DFT results

Task: estimate the r2SCAN on r2SCAN+rVV10 geometries result for the reaction As-As + HF → As-F + H-As of one molecule with one As-As bond in vitreous As2Se3 (at one 2.57 Å bond picked for a low product, with the attacked As bonded to 2 Se and 1 As, and the leaving As to 2 Se and 1 As at angles of 97° and 98° to the bond) (remark: barely checked against measurements; a learned potential made the glass; other bonds change too; probably about 0.2 eV too low, to judge by coupled cluster on molecules; a higher saddle may lie on the way).
Answer: barrier height ΔE‡ relative to the infinitely separated molecule and glass 1.61 eV and Ea (from the molecule's lowest state next to the bond) 1.79 eV